Computed values

According to DFT-r2SCAN, interstitial H next to interstitial O in α-quartz SiO2 [P3221] (charge +1, C1 symmetry, local vibrational mode: the 2nd highest of 3, a bend or wag of H across its bond to O) has an isotopic shift in harmonic frequency when the defect's ¹⁶O is replaced by ¹⁸O of -2.8 cm^-1 and a harmonic ¹⁶O → ¹⁸O isotope shift for an O atom 1.46 Å from the defect O atom of -1.7 cm^-1.